Within PBE0-D3(BJ)//ωB97X-D3(BJ), the gas-phase dissociative ionization e⁻ + TiCl(NMe2) → TiCl + NMe2⁺ (rearranged) + 2 e⁻ (remark: not checked against measurements) is found to have a thermochemical threshold energy at 0 K of 9.36 eV.